Computed values

transition-state theory on HSE06-D3(BJ)//r2SCAN+rVV10 gives the reaction AsH2* + H* → AsH* + H2(g) (elimination from an adsorbed fragment; the group's H leaves with the other site's H) at two bonded surface atoms (Si-AsH2 and Si-H) on otherwise H-covered Si(110) (1.25 nm² cell) (remark: not checked against measurements; a spin crossing wasn't calculated) a base-10 logarithm of the rate constant in s⁻¹ for crossing the activation barrier at 400 °C of -1.5, a base-10 logarithm of the rate constant in s⁻¹ for crossing the activation barrier at 600 °C of 2.1, a base-10 logarithm of the rate constant in s⁻¹ for crossing the activation barrier at 800 °C of 4.4 and a base-10 logarithm of the rate constant in s⁻¹ for crossing the activation barrier at 1000 °C of 5.9.